Calculated properties

* Mo₂GeO₂, sheet: AM05 work function φ 4.74 eV
* Nb₂MoReSeS₇, sheet: DFT (r2SCAN) (remark: doubtful) work function φ 5.57 eV
* SrHfTe6, sheet, +4% biaxial strain in its plane: BLYP (remark: doubtful) work function φ 5.48 eV
* Sn₂Cd₂S₃Te, sheet: DFT-LDA (remark: doubtful) work function φ 4.58 eV
* WSe₂ (tungsten(IV) selenide), sheet: DFT (PBEsol) work function φ 4.97 eV
* MnFeP2Se6, sheet: DFT (r2SCAN) (remark: doubtful) work function φ 5.10 eV
* Ti₃SnSe₈, sheet, +1% equibiaxial in-plane strain: DFT (PBE) work function φ 5.38 eV
* ZrSnSSe₃, sheet, uniaxial strain of +3.6% parallel to the shortest primitive vector: rSCAN (remark: doubtful) work function φ 6.35 eV
* V3GeSe8, sheet, +1.2% biaxial strain in its plane: DFT-LDA (remark: doubtful) work function φ 5.49 eV
* SrZrTe₆, sheet, +1.5% equibiaxial in-plane strain: AM05 (remark: doubtful) work function φ 4.58 eV
* TaS2, sheet: DFT-LDA work function φ 6.25 eV
* GeSc2SeTe3, sheet: DFT (PBE) (remark: doubtful) work function φ 5.67 eV
* TaMoS4, sheet, +4.5% biaxial strain in its plane: DFT (PBEsol) work function φ 6.12 eV
* VNbS₄, sheet: DFT (PBEsol) work function φ 6.00 eV
* HfTe₂ (hafnium(IV) telluride), sheet: DFT-LDA work function φ 4.98 eV
* AlGaCuS₄, sheet: DFT (r2SCAN) (remark: doubtful) work function φ 6.82 eV